r2SCAN + T-matrix and Boltzmann transport run on zinc-blende indium monophosphide, P-site As (As_P), neutral charge state, defect density 1×10²⁰ cm⁻³ (remark: this method missed its lab check) finished: defect contribution to the mean phonon scattering rate at 0.5 THz = 0.0086 ns⁻¹, defect contribution to the mean phonon scattering rate at 1 THz = 0.24 ns⁻¹, defect contribution to the mean phonon scattering rate at 1.5 THz = 5.6 ns⁻¹, defect contribution to the mean phonon scattering rate at 2 THz = 18 ns⁻¹, defect contribution to the mean phonon scattering rate at 3 THz = 8.7 ns⁻¹
r2SCAN ΔSCF on r2SCAN+rVV10 geometries run on hydroxylated (0001) surface of wurtzite ZnO with 5.6 bridging OH groups per nm², Ga atom (in C2H6GaO; bonded to O and C, and to 2 O of the surface) of the adsorbed product of the step O-GaEt2* + H2O → O-GaEt(OH)* + C2H6 (earlier: GaEt3 binds at O-H and loses Et as C2H6), surface coverage 0.92 nm⁻² (remark: not checked against measurements; the slab has an unscreened polarization field; the product may have lower forms) finished: core-level Ga 2p3/2 binding-energy shift (relative to Ga bonded to 3 C in gaseous GaEt3) = -2.59 eV, initial-state part of the Ga 2p3/2 shift (relative to Ga bonded to 3 C in gaseous GaEt3) = -1.86 eV, final-state (screening) part of the Ga 2p3/2 shift (relative to Ga bonded to 3 C in gaseous GaEt3) = -0.73 eV
PBE0-D3(BJ) run on the gas-phase reaction SiCpCl3 → SiCpCl2 + Cl finished: Si-Cl bond length to the leaving ligand in the reactant = 2.041 angstrom, summed Wiberg-Mayer bond order to the departing ligand = 0.89, inverse compliance constant of the breaking bond = 283 N/m, net Bader charge on the leaving group in the reactant = -0.76 e, bond snapping energy (electronic, unrelaxed fragments) = 461 kJ/mol
RPBE run on V_O near the a-HfO₂/a-InGa₃Zn₂O₈ interface, 1.0 Å into the amorphous HfO2 from interface 1, total charge 0, reaction: the O vacancy + H2 → 2 H on its cations (remark: one path at one site in one model; the H2 is bound to the site; the reactants have a lower arrangement; not checked against measurements) finished: forward reaction barrier = 0.05 eV, ΔE_rxn = -1.27 eV
scalar-relativistic PBE0 run on isolated Cl⁰–Cu⁰ atom pair, lowest state found, referenced to the free atoms (remark: not checked against measurements) finished: interatomic potential at 1.8 Å = -3.033 eV
HSE06 on r2SCAN+rVV10 geometries run on a free-standing (100) film of 2 cation layers cut from polar orthorhombic (Pca21) Hf0.5Zr0.5O2, polar axis c, Hf and Zr in alternate planes, with 2 × (O replaced by 2 F) on each face per 26 Å² cell (remark: not checked against measurements) finished: surface energy σ (mean of both faces, relative to the crystal and free HF and H2O at 0 K) = -1.1 J/m^2, E − E_ref (ref.: bulk monoclinic P21/c with isolated HF and H₂O at 0 K) = -803.9 meV per cation, bulk energy of the parent phase with respect to monoclinic P21/c bulk = 66.5 meV per cation, difference in vacuum energy level, positively poled face minus negatively poled face = 0.05 eV
r2SCAN meta-GGA run on amorphous InGaO_x (In/Ga = 1/1), O atom (bonded to 2 In and 2 Ga; 2.80 Å from the defect) at interstitial H (charge -1; as H on metal; nearest metals Ga at 1.6 Å, Ga at 2.0 Å, Ga at 2.8 Å, In at 3.2 Å and In at 3.2 Å) (remark: not checked against measurements; a learned potential made the glass; usually not the lowest form at this charge; without the cell's charged background, about 0.2 eV higher per unit of positive charge; with the core hole its sign may differ) finished: O 1s XPS binding energy shift (initial-state approximation) referenced to the mean of all O sites in the defect-free film = -0.18 eV, defect-induced initial-state shift in the O 1s binding energy of the same atom = -0.29 eV
transition-state theory on ωB97M-V//r2SCAN+rVV10 run on amorphous HfO₂ with 6.7 OH/nm², reaction APTES → Si(OEt)2(C3H8N)* + OEt* (with further changes of bonds; APTES = (3-aminopropyl)triethoxysilane), lateral cell area 1.19 nm², under 10 Pa of gas (remark: r2SCAN+rVV10 missed its lab check on sticking probabilities; a lower path may exist; one patch of a glass that a learned potential made) finished: lg(k/s⁻¹) for the reaction starting from the adsorbed state, 250 °C = 2.9
DFT-LDA run on polar Pca2₁ phase of ZrO₂ with 6.25 cat.% Y and F on 3.12% of anion sites, fully relaxed (zero stress), one Zr₃₀Y₂O₆₂F₂ SQS realization, single ferroelectric domain, Voigt axes 1 ∥ long lattice vector and 3 ∥ P counted from fluorite (remark: not checked against measurements) finished: stiffness coefficient C44 = 84 GPa, stiffness coefficient C55 = 89 GPa, stiffness coefficient C66 = 123 GPa
scalar-relativistic LDA run on an isolated pair of neutral Ge and Se atoms, lowest electronic state found, head-on collision, by centre-of-mass energy (remark: not checked against measurements) finished: minimum interatomic separation R_min in a collision at 1000 eV = 0.594 angstrom, minimum interatomic separation R_min in a collision at 3000 eV = 0.4137 angstrom
BEEF-vdW on rescaled rev-vdW-DF2 geometries run on atomic C on the Si-terminated Mo3Si(110) surface, 1.5 C atoms/nm², most stable site (remark: the same calculation in rev-vdW-DF2 missed its lab check on pure metals) finished: Ead for CH₄(g) → C(ad) + 2 H₂(g) (Ead < 0 exothermic) = 2.48 eV
DD-PBE0 on HSE06 geometries run on w-aluminium nitride, N vacancy (V_N), charge +2, spin 1/2, about C3v symmetry, nucleus: Al with 4 N at 1.87 to 1.92 Å, 2.97 Å from the atom with the most spin, mean of 6 alike (remark: the sign means little, as η is near 1) finished: quadrupole coupling constant CQ(²⁷Al) = 3.20 MHz